First-principles data

Compound & Space group & Method & min. optical phonon freq. at Γ (imag. as negative) [cm^-1] \\
\hline
Ta2Pd & P4/nmm & PET-MAD-S 1.6 (machine-learned potential) & 80.31 \\
Pt$_{7}$Sb$_{2}$Sn & I4/mmm & PBEsol & 50.11 \\
ordered In$_{0.4}$Ga$_{0.2}$Al$_{0.4}$Sb & I$\bar{4}$m2 & PBEsol & 36.85 \\
MoMnGaC & P-3m1 & PBEsol & 83.24 \\
VRh3Ga2 & P4/mmm & SevenNet-l3i5 (machine-learned potential) & 49.90 \\
SbScSe & P4/nmm & PET-OMat-S (machine-learned potential) & 39.40 \\
CoFeMn$_{2}$ & I$\bar{4}$m2 & MEAM (force field) & 153.1 \\
Al$_{6}$Fe$_{5}$Ni & Cmmm & EAM (force field) & 67.85 \\
TiPd2In & Fm-3m & PBEsol & 86.70 \\
LiO$_{2}$Ta & P6$_{3}$/mmc & SevenNet-0 (machine-learned potential) & 43.34 \\
Al$_{5}$Ir$_{4}$Pt & P4/mmm & PBEsol & 46.79 \\
Ni$_{3}$Sc$_{2}$Y & P4/mmm & PBEsol & 83.57 \\
NiO$_{4}$V & C2/c & PET-OMat-S (machine-learned potential) & 122.1 \\
ordered Mg$_{0.4}$Cd$_{0.6}$S$_{0.8}$Te$_{0.2}$ & R3m & PBEsol & 26.35 \\
ordered In$_{0.4}$Ga$_{0.6}$As$_{0.6}$Sb$_{0.4}$ & Cm & PBEsol & 38.04 \\
MoRh$_{4}$ & I4/m & PBEsol & 142.4 \\
CoFe$_{3}$Pt$_{4}$ & P4/mmm & PET-OMat-S (machine-learned potential) & 51.88 \\
Pd2Au3CuSn6 & P-3m1 & PET-OMat-S (machine-learned potential) & 32.88 \\
AsB$_{5}$P$_{2}$Sb$_{2}$ & C2 & PBEsol & 162.7 \\
AcMgO$_{6}$Re & P312 & SevenNet-0 (machine-learned potential) & 76.85 \\
MgSc5Ni4 & P4/mmm & MACE-MPA-0 (machine-learned potential) & 53.53 \\
KNaCdSnS4 & I-4 & PET-OMat-S+D3(BJ) (machine-learned potential) & 66.16 \\
AlPt$_{8}$ & I4/mmm & PBEsol & 89.90 \\
Fe$_{4}$Hf$_{5}$Ta & P4/mmm & PET-OMat-S (machine-learned potential) & 41.30 \\
MnSiTa$_{4}$ & P4/mcc & PBEsol & 63.70 \\
AuZr$_{8}$ & I4/mmm & EAM (force field) & 72.98 \\
Sc$_{6}$Te$_{2}$Zn & P$\bar{6}$2m & PBEsol & 85.08 \\
WFe2Ni & I-4m2 & SevenNet-l3i5 (machine-learned potential) & 136.1 \\
V2Al3 & P4132 & PET-OMat-S (machine-learned potential) & 135.2 \\
TiZn$_{3}$Zr$_{2}$ & P4/mmm & PBEsol & 105.6 \\
Al$_{4}$CoIr$_{5}$ & P4/mmm & r2SCAN & 66.20 \\
Ti2Pt2In & P4/mbm & PET-MAD-S 1.6 (machine-learned potential) & 70.68 \\